First-principles data

formula & symmetry & theory & result \\
\hline
ScTiO & P4/nmm & HSE06 & elastic constant C33 205.6 GPa; elastic constant C44 122.1 GPa; Poisson's ratio (Hill average) 0.277; longitudinal speed of sound in a polycrystal 7.721 km/s; transverse speed of sound in a polycrystal 4.286 km/s; elastic Debye temperature 601.9 K \\
LiAgSO4 & I-4 & GGA-PBEsol & elastic constant C33 58.50 GPa; elastic constant C44 13.45 GPa; Poisson's ratio (Hill average) 0.391; longitudinal speed of sound in a polycrystal 4.218 km/s; transverse speed of sound in a polycrystal 1.787 km/s; elastic Debye temperature 251.0 K \\
ZrHfMo & P3m1 & GGA-PBEsol & elastic constant C33 190.8 GPa; elastic constant C44 53.49 GPa; Drude plasma energy (mean over directions) 4.867 eV; Drude plasma energy (in the basal plane) 3.695 eV; Drude plasma energy (along c) 6.616 eV; resistivity times mean free path, ρλ (mean over directions) 9.477 10⁻¹⁶ Ω m² \\
Sr$_3$GeN$_3$ & R$\bar{3}$ & GGA-PBEsol & elastic constant C33 105.6 GPa; elastic constant C44 42.52 GPa; Poisson's ratio (Hill average) 0.252; longitudinal speed of sound in a polycrystal 5.073 km/s; transverse speed of sound in a polycrystal 2.921 km/s; elastic Debye temperature 364.9 K \\
La$_2$GeTiO$_6$ & R$\bar{3}$ & GGA-PBEsol & elastic constant C33 175.9 GPa; elastic constant C44 26.49 GPa; Poisson's ratio (Hill average) 0.364; longitudinal speed of sound in a polycrystal 5.237 km/s; transverse speed of sound in a polycrystal 2.419 km/s; elastic Debye temperature 343.6 K \\
PdCo$_3$Si$_4$ & R3 & GGA-PBEsol & elastic constant C33 364.9 GPa; elastic constant C44 88.55 GPa; Poisson's ratio (Hill average) 0.316; longitudinal speed of sound in a polycrystal 6.945 km/s; transverse speed of sound in a polycrystal 3.600 km/s; elastic Debye temperature 533.7 K \\
MoRu$_7$ & P$\bar{6}$m2 & GGA-PBEsol & elastic constant C33 669.4 GPa; elastic constant C44 182.7 GPa; Poisson's ratio (Hill average) 0.259; longitudinal speed of sound in a polycrystal 6.945 km/s; transverse speed of sound in a polycrystal 3.962 km/s; elastic Debye temperature 549.6 K \\
ordered Li$_{0.25}$Na$_{0.75}$I & I$\bar{4}$2m & GGA-PBEsol & elastic constant C33 13.02 GPa; elastic constant C44 2.97 GPa; highest zone-centre vibration of the computed cell 273.9 cm⁻¹; Poisson's ratio (Hill average) 0.427; longitudinal speed of sound in a polycrystal 2.229 km/s; transverse speed of sound in a polycrystal 0.795 km/s \\
Os$_4$Al$_3$Si & P4/mmm & HISS & elastic constant C33 460.2 GPa; elastic constant C44 158.0 GPa; Poisson's ratio (Hill average) 0.276; longitudinal speed of sound in a polycrystal 5.943 km/s; transverse speed of sound in a polycrystal 3.305 km/s; elastic Debye temperature 466.6 K \\
Ti$_2$PtPdCu$_2$Al$_2$ & P$\bar{4}$m2 & GGA-PBEsol & elastic constant C33 187.4 GPa; elastic constant C44 97.19 GPa; Poisson's ratio (Hill average) 0.377; longitudinal speed of sound in a polycrystal 5.206 km/s; transverse speed of sound in a polycrystal 2.314 km/s; elastic Debye temperature 322.0 K \\
CaRuIrAs2 & I-4m2 & GGA-PBEsol & elastic constant C33 45.31 GPa; elastic constant C44 21.06 GPa; Drude plasma energy (mean over directions) 3.947 eV; Drude plasma energy (in the basal plane) 3.421 eV; Drude plasma energy (along c) 4.828 eV; resistivity times mean free path, ρλ (mean over directions) 16.85 10⁻¹⁶ Ω m² \\
NiHgF6 & R-3 & GGA-PBEsol & elastic constant C33 64.26 GPa; elastic constant C44 23.93 GPa; Poisson's ratio (Hill average) 0.303; longitudinal speed of sound in a polycrystal 2.821 km/s; transverse speed of sound in a polycrystal 1.499 km/s; elastic Debye temperature 213.2 K \\